[r2SCAN meta-GGA] tetragonal Pd₇AuGe₂ [I4/mmm, No. 139]: number of electrons in occupied 4p states per Ge atom = 2.6, band center ε_4p − E_F of occupied Ge states = -4.45 eV
[r2SCAN meta-GGA] CsH2BrF8 [C2/m]: number of electrons in occupied 5p states per Cs atom = 6.0, VBM-referenced center of mass of the occupied Cs 5p partial DOS = -5.02 eV, number of electrons in occupied 1s states per H atom = 0.2, VBM-referenced center of mass of the occupied H 1s partial DOS = -6.22 eV, number of electrons in occupied 4p states per Br atom = 2.2, VBM-referenced center of mass of the occupied Br 4p partial DOS = -7.13 eV
[r2SCAN meta-GGA] orthorhombic NaLaGa₄S₈ [Fddd, No. 70]: number of electrons in occupied 5d states per La atom = 1.6, number of electrons in occupied 4f states per La atom = 0.2, VBM-referenced center of mass of the occupied La 4f partial DOS = -1.30 eV, number of electrons in occupied 4s states per Ga atom = 0.9, VBM-referenced center of mass of the occupied Ga 4s partial DOS = -7.07 eV, number of electrons in occupied 4p states per Ga atom = 1.7
[r2SCAN meta-GGA] trigonal CsAgRhF₆ [P312, No. 149]: number of electrons in occupied 2p states per F atom = 5.6, VBM-referenced center of mass of the occupied F 2p partial DOS = -3.96 eV
[r2SCAN meta-GGA] orthorhombic Zr₃TiTe₄ [Pmn2₁, No. 31]: number of electrons in occupied 5p states per Te atom = 4.4, band center ε_5p − E_F of occupied Te states = -4.24 eV
[r2SCAN+rVV10] C16H20Cl2FeMnN6O2 [P-1]: number of electrons in occupied 3d states per Mn atom = 5.2, VBM-referenced center of mass of the occupied Mn 3d partial DOS = -1.86 eV, number of electrons in occupied 3d states per Fe atom = 6.7, VBM-referenced center of mass of the occupied Fe 3d partial DOS = -0.89 eV, number of electrons in occupied 2p states per C atom = 2.7, VBM-referenced center of mass of the occupied C 2p partial DOS = -6.01 eV
[r2SCAN meta-GGA] orthorhombic Ca₃CuGe₂ [Pnma, No. 62]: number of electrons in occupied 3d states per Cu atom = 9.8, band center ε_3d − E_F of occupied Cu states = -2.99 eV, number of electrons in occupied 4s states per Ge atom = 1.7, band center ε_4s − E_F of occupied Ge states = -7.86 eV, number of electrons in occupied 4p states per Ge atom = 4.1, band center ε_4p − E_F of occupied Ge states = -1.43 eV
[r2SCAN meta-GGA] Ca3IrAl3Ge2 [P-62m]: number of electrons in occupied 4p states per Ge atom = 3.6, band center ε_4p − E_F of occupied Ge states = -1.91 eV
[r2SCAN+rVV10] tetragonal CuSnOS [P4/nmm, No. 129]: number of electrons in occupied 2p states per O atom = 5.0, band center ε_2p − E_F of occupied O states = -4.46 eV, number of electrons in occupied 3p states per S atom = 4.8, band center ε_3p − E_F of occupied S states = -3.19 eV
[r2SCAN+rVV10] AgIn2Po3At [Cm]: number of electrons in occupied 6p states per Po atom = 4.3, VBM-referenced center of mass of the occupied Po 6p partial DOS = -2.50 eV, number of electrons in occupied 6p states per At atom = 5.2, VBM-referenced center of mass of the occupied At 6p partial DOS = -2.63 eV
[r2SCAN meta-GGA] DyAu2Si2 [I4/mmm]: number of electrons in occupied 5d states per Dy atom = 2.2, band center ε_5d − E_F of occupied Dy states = -3.12 eV, number of electrons in occupied 5d states per Au atom = 9.6, band center ε_5d − E_F of occupied Au states = -5.94 eV, number of electrons in occupied 3p states per Si atom = 3.2, band center ε_3p − E_F of occupied Si states = -4.43 eV
[r2SCAN meta-GGA] orthorhombic LaGa₄Al [Cmcm, No. 63]: number of electrons in occupied 5d states per La atom = 2.3, band center ε_5d − E_F of occupied La states = -2.79 eV, number of electrons in occupied 4f states per La atom = 0.2, band center ε_4f − E_F of occupied La states = -1.38 eV, number of electrons in occupied 4s states per Ga atom = 1.1, band center ε_4s − E_F of occupied Ga states = -5.90 eV
[r2SCAN meta-GGA] orthorhombic La₃Cu₂Al₂ [Immm, No. 71]: number of electrons in occupied 3p states per Al atom = 2.2, band center ε_3p − E_F of occupied Al states = -1.54 eV
[r2SCAN meta-GGA] orthorhombic Ti₂BC [Cmcm, No. 63]: number of electrons in occupied 3d states per Ti atom = 2.8, band center ε_3d − E_F of occupied Ti states = -2.56 eV, number of electrons in occupied 2p states per B atom = 2.7, number of electrons in occupied 2p states per C atom = 3.4, band center ε_2p − E_F of occupied C states = -3.13 eV
[r2SCAN+rVV10] C12H16N2O [P-1]: number of electrons in occupied 2p states per C atom = 2.8, VBM-referenced center of mass of the occupied C 2p partial DOS = -5.30 eV, number of electrons in occupied 1s states per H atom = 0.6, VBM-referenced center of mass of the occupied H 1s partial DOS = -5.89 eV, number of electrons in occupied 2p states per O atom = 4.7, VBM-referenced center of mass of the occupied O 2p partial DOS = -3.45 eV
[r2SCAN+rVV10] monoclinic Ca₄SnBi₂ [C2/m, No. 12]: number of electrons in occupied 6p states per Bi atom = 4.6, band center ε_6p − E_F of occupied Bi states = -2.36 eV
[r2SCAN meta-GGA] orthorhombic Sc₂CuSb [Amm2, No. 38]: number of electrons in occupied 3d states per Sc atom = 1.9, band center ε_3d − E_F of occupied Sc states = -1.77 eV, number of electrons in occupied 3d states per Cu atom = 9.7, band center ε_3d − E_F of occupied Cu states = -3.32 eV, number of electrons in occupied 5s states per Sb atom = 1.6, band center ε_5s − E_F of occupied Sb states = -10.33 eV
[r2SCAN meta-GGA] orthorhombic Sc₅Pt₂Te₂ [Cmce, No. 64]: number of electrons in occupied 5p states per Te atom = 4.7, band center ε_5p − E_F of occupied Te states = -3.91 eV
[r2SCAN+rVV10] orthorhombic CsErCdTe₃ [Cmcm, No. 63]: number of electrons in occupied 5p states per Cs atom = 6.0, VBM-referenced center of mass of the occupied Cs 5p partial DOS = -8.59 eV, number of electrons in occupied 5d states per Er atom = 1.9, number of electrons in occupied 4d states per Cd atom = 10, VBM-referenced center of mass of the occupied Cd 4d partial DOS = -8.58 eV, number of electrons in occupied 5s states per Te atom = 1.8
[r2SCAN meta-GGA] hexagonal Ta₂Fe₃Al [P6₃/mmc, No. 194]: number of electrons in occupied 5d states per Ta atom = 4.1, band center ε_5d − E_F of occupied Ta states = -2.44 eV, number of electrons in occupied 3d states per Fe atom = 6.8, band center ε_3d − E_F of occupied Fe states = -2.66 eV, number of electrons in occupied 3p states per Al atom = 2.6, band center ε_3p − E_F of occupied Al states = -3.50 eV
[r2SCAN meta-GGA] tetragonal Ba₂Cu₆As₅ [I4/mmm, No. 139]: number of electrons in occupied 4p states per As atom = 4.3, band center ε_4p − E_F of occupied As states = -3.15 eV
[r2SCAN meta-GGA] hexagonal Mn₃Pt [P6₃/mmc, No. 194]: number of electrons in occupied 3d states per Mn atom = 5.6, band center ε_3d − E_F of occupied Mn states = -3.41 eV, number of electrons in occupied 5d states per Pt atom = 9.1, band center ε_5d − E_F of occupied Pt states = -4.05 eV
[r2SCAN meta-GGA] Y6Al3S14 [P3]: number of electrons in occupied 4d states per Y atom = 1.7, number of electrons in occupied 3p states per Al atom = 1.6, number of electrons in occupied 3p states per S atom = 4.7, band center ε_3p − E_F of occupied S states = -2.11 eV
[r2SCAN+rVV10] monoclinic C₅H₇N₃O₂S [P2₁/c, No. 14]: number of electrons in occupied 2p states per N atom = 2.8, VBM-referenced center of mass of the occupied N 2p partial DOS = -5.73 eV, number of electrons in occupied 3p states per S atom = 3.9, VBM-referenced center of mass of the occupied S 3p partial DOS = -3.24 eV